Simulation summary

Task: estimate the LAK on r2SCAN geometries result for a Ga atom (bonded to 5 O at 1.81 to 2.05 Å) in amorphous InGaZnO4 (defect-free, quenched sample 3) (remark: such values missed their lab check; a learned potential made the glass).
Answer: ⁷¹Ga quadrupolar coupling constant C_Q 17.9 MHz

Q: What does LAK on r2SCAN geometries give for a Ga atom (bonded to 4 O and 1 H; to 4 O without the defect; 1.86 Å from the defect) at interstitial H (charge -1; as H on metal; nearest metals Ga at 1.5 Å, Ga at 1.9 Å, Ga at 2.9 Å, Ga at 3.2 Å and Ga at 3.3 Å) in amorphous Ga2O3 (remark: such values missed their lab check; a learned potential made the glass; usually not the lowest form at this charge)?
A: The ⁷¹Ga quadrupolar coupling constant C_Q is -30.7 MHz.

Task: estimate the r2SCAN result for a Ga atom (bonded to 4 O at 1.85 to 1.88 Å) in amorphous In-Ga-Zn-O (In:Ga:Zn = 5:1:6) (defect-free, quenched sample 3) (remark: such values missed their lab check; a learned potential made the glass).
Answer: ⁷¹Ga quadrupolar coupling constant C_Q -11.0 MHz and EFG tensor asymmetry 0.23

Task: estimate the HSE06 on r2SCAN geometries result for a Ga atom (bonded to 4 O at 1.80 to 1.89 Å) in amorphous In-Ga-Zn-O (In:Ga:Zn = 2:1:1) (defect-free, quenched sample 3) (remark: such values missed their lab check; a learned potential made the glass).
Answer: ⁷¹Ga quadrupolar coupling constant C_Q 19.2 MHz

Q: What does LAK on r2SCAN geometries give for a Ga atom (bonded to 4 O; 3.46 Å from the defect) at interstitial H (charge +1; as a hydroxyl; nearest metals Zn at 2.4 Å, Zn at 2.4 Å, In at 2.7 Å, In at 3.4 Å and Ga at 3.5 Å) in amorphous In-Ga-Zn-O (In:Ga:Zn = 2:2:1) (remark: such values missed their lab check; a learned potential made the glass)?
A: The ⁷¹Ga quadrupolar coupling constant C_Q is -21.4 MHz.

Task: estimate the r2SCAN result for a Ga atom (bonded to 4 O; to 5 O without the defect; 2.07 Å from the defect) at an O vacancy (charge +2; the missing O was bonded to 3 In and 1 Ga; nearest metals Ga at 2.1 Å, In at 2.4 Å, In at 2.6 Å, Ga at 3.2 Å and In at 3.3 Å) in amorphous In-Ga-O with In:Ga = 2:1 (remark: such values missed their lab check; a learned potential made the glass).
Answer: ⁷¹Ga quadrupolar coupling constant C_Q -12.5 MHz and EFG tensor asymmetry 0.34

Q: What does LAK on r2SCAN geometries give for a Ga atom (bonded to 4 O at 1.81 to 1.86 Å) in amorphous Ga-Zn-O with Ga:Zn = 1:1 (defect-free, quenched sample 1) (remark: such values missed their lab check; a learned potential made the glass)?
A: The ⁷¹Ga quadrupolar coupling constant C_Q is -8.8 MHz.

Q: What does LAK on r2SCAN geometries give for a Ga atom (bonded to 5 O; 3.50 Å from the defect) at an O vacancy holding one H (charge +1; as H on metal; the missing O was bonded to 3 In; nearest metals In at 2.0 Å, In at 2.2 Å, In at 2.2 Å, Ga at 3.0 Å and Zn at 3.1 Å) in amorphous In-Ga-Zn oxide (In:Ga:Zn = 4:2:3) (remark: such values missed their lab check; a learned potential made the glass)?
A: The ⁷¹Ga quadrupolar coupling constant C_Q is 13.1 MHz.

Q: What does LAK on r2SCAN geometries give for a Ga atom (bonded to 4 O at 1.79 to 1.88 Å) (the lower in coupling of 2 such) in amorphous In-Ga-Zn oxide (In:Ga:Zn = 2:3:1) (defect-free, quenched sample 2) (remark: such values missed their lab check; a learned potential made the glass)?
A: The ⁷¹Ga quadrupolar coupling constant C_Q is -23.2 MHz.

Q: What does HSE06 on r2SCAN geometries give for a Ga atom (bonded to 4 O; 2.33 Å from the defect) at interstitial H (charge -1; as a hydroxyl; nearest metals Ga at 2.3 Å, Zn at 2.8 Å, Ga at 3.0 Å, Ga at 3.1 Å and Ga at 3.1 Å) in amorphous Ga-Zn oxide (Ga:Zn = 5:1) (remark: such values missed their lab check; a learned potential made the glass; metals trap two of the electrons, and in HSE06 such forms are almost never as stable as charge +1)?
A: The ⁷¹Ga quadrupolar coupling constant C_Q is 17.5 MHz.

Q: What does r2SCAN give for a Ga atom (bonded to 4 O; 3.39 Å from the defect) at an O vacancy (charge +2; the missing O was bonded to 2 In and 1 Ga; nearest metals In at 2.4 Å, In at 2.5 Å, Ga at 3.0 Å, In at 3.2 Å and Ga at 3.4 Å) in amorphous In-Ga-O with In:Ga = 3:1 (remark: such values missed their lab check; a learned potential made the glass)?
A: The ⁷¹Ga quadrupolar coupling constant C_Q is -15.2 MHz and the EFG tensor asymmetry is 0.72.

Q: What does r2SCAN with semicore states give for a Ga atom (bonded to 4 O at 1.82 to 1.87 Å) in amorphous In-Ga-Zn-O (In:Ga:Zn = 3:1:1) (defect-free, quenched sample 3) (remark: such values missed their lab check; a learned potential made the glass)?
A: The ⁷¹Ga quadrupolar coupling constant C_Q is -12.9 MHz.

Q: What does r2SCAN with semicore states give for a Ga atom (bonded to 4 O at 1.82 to 1.85 Å) in amorphous In-Ga-Zn-O (In:Ga:Zn = 2:1:3) (defect-free, quenched sample 2) (remark: such values missed their lab check; a learned potential made the glass; the sign means little, as η is near 1)?
A: The ⁷¹Ga quadrupolar coupling constant C_Q is -8.3 MHz.

Task: estimate the LAK on r2SCAN geometries result for a Ga atom (with a share of the trapped electrons; neighbours O at 1.85, 1.88 and 1.90 Å; nearest metal In at 2.55 Å; 1.7 Å from the defect) at an O vacancy (charge 0; the missing O was bonded to 1 In, 1 Ga and 2 Zn; nearest metals Ga at 1.7 Å, In at 1.9 Å, Zn at 2.4 Å, Zn at 2.9 Å and Zn at 2.9 Å) in amorphous In-Ga-Zn-O (In:Ga:Zn = 3:1:2) (remark: such values missed their lab check; a learned potential made the glass; includes a lasting rearrangement of the glass).
Answer: ⁷¹Ga quadrupolar coupling constant C_Q -16.6 MHz and EFG tensor asymmetry 0.66

Q: What does r2SCAN with semicore states give for a Ga atom (bonded to 4 O at 1.83 to 1.86 Å) in amorphous In-Ga-Zn-O (In:Ga:Zn = 2:1:2) (defect-free, quenched sample 2) (remark: such values missed their lab check; a learned potential made the glass; the sign means little, as η is near 1)?
A: The ⁷¹Ga quadrupolar coupling constant C_Q is 10.5 MHz.

Task: estimate the r2SCAN result for a Ga atom (bonded to 4 O; 3.75 Å from the defect) at interstitial H (charge -1; as H on metal; nearest metals Zn at 1.7 Å, In at 2.0 Å, Zn at 2.4 Å, Zn at 3.1 Å and Ga at 3.3 Å) in amorphous In-Ga-Zn-O (In:Ga:Zn = 1:1:4) (remark: such values missed their lab check; a learned potential made the glass; usually not the lowest form at this charge).
Answer: ⁷¹Ga quadrupolar coupling constant C_Q 21.4 MHz and EFG tensor asymmetry 0.62